First-principles data

With HSE, we obtain for cadmium on a lattice site in cubic carbon (Fd-3m) (charge -1, spin 1/2, about C3v symmetry, nucleus: C with 4 C at 1.52 to 1.54 Å, 3.67 Å from the atom with the most spin, mean of 3 alike) an isotropic ¹³C hyperfine coupling a of 6.65 MHz, an axial ¹³C hyperfine coupling b (A∥ = a + 2b) of 1.29 MHz, a net spin on the atom (in its Voronoi cell) of 0.008 electrons, a net s spin on the atom (in its PAW sphere) of 0.001 electrons and a net p spin on the atom (in its PAW sphere) of 0.005 electrons. Calculations on carbon on the silicon site adjacent to carbon on the silicon site in 4H-carborundum (4H polytype, charge +1, spin 1/2, on the quasi-cubic site of Si and the quasi-cubic site of Si, about C1 symmetry, nucleus: C with 4 Si at 1.87 to 1.90 Å, 2.92 Å from the atom with the most spin) with DD-PBE0 on HSE06 geometries yield an isotropic ¹³C hyperfine coupling a of 14.2 MHz, an axial ¹³C hyperfine coupling b (A∥ = a + 2b) of 4.78 MHz and a net spin on the atom (in its Voronoi cell) of 0.043 electrons.